Computed values

Compound  Symmetry  Case  Method  Mössbauer quadrupole coupling of osmium [mm/s]  EFG tensor eigenvalue V<sub>zz</sub> for Os [×10²¹ V/m²]  η of the EFG at Os
orthorhombic osmium diboride  Pmmn  189Os nuclear gamma resonance (NGR) spectrum  r²SCAN  -6.48  -9.10  0.94